First-principles data

gaseous RuH2(PF3)3, name: dihydridotris(trifluorophosphine)ruthenium / ωB97M-V//ωB97X-D3(BJ) / change in the cation's energy on relaxing from the neutral's geometry (the cation is rearranged): -1.72 eV / change in the anion's energy on relaxing from the neutral's geometry: -0.54 eV
gaseous Ta(NtBu)Br2, name: dibromo(tert-butylimido)tantalum / ωB97M-V//ωB97X-D3(BJ) / change in the cation's energy on relaxing from the neutral's geometry: -0.39 eV
gaseous Ta(OEt)5, name: pentaethoxotantalum / ωB97M-V//ωB97X-D3(BJ) / change in the cation's energy on relaxing from the neutral's geometry: -1.36 eV
gaseous Mg(NHMe)2, name: bis(methylamido)magnesium / ωB97M-V//ωB97X-D3(BJ) / change in the cation's energy on relaxing from the neutral's geometry: -0.27 eV